* non-crystalline InGaZnO₄, O atom (bonded to 2 In and 1 Ga; 3.29 Å from the defect) at an O vacancy holding one H (charge +1; as H on metal; the missing O was bonded to 2 In and 1 Zn; nearest metals In at 2.0 Å, In at 2.2 Å, Zn at 2.6 Å, Ga at 3.4 Å and Ga at 3.6 Å): DFT-r2SCAN (remark: such values missed their lab check; a learned potential made the glass; includes a lasting rearrangement of the glass) ¹⁷O QCC (C_Q) 3.67 MHz, η (EFG) 0.53